[DD-PBE0 on HSE06 geometries] m-HfO2, Ca substitutional on Hf complexed with a S substitutional on O (Ca_Hf–S_O), charge -1, spin 1/2, on the O site with 3 Hf at a mean 2.08 Å, about C1 symmetry, nucleus: O with 3 Hf at 2.05 to 2.25 Å and 1 S at 2.35 Å, 2.35 Å from the atom with the most spin (remark: this charge is never the stable one): isotropic ¹⁷O hyperfine constant A_iso = -54.3 MHz, uniaxial hyperfine constant b of the oxygen-17 nucleus (A∥ = a + 2b) = -44.9 MHz, CQ(¹⁷O) = -2.86 MHz, Voronoi spin population of the atom = 0.267 electrons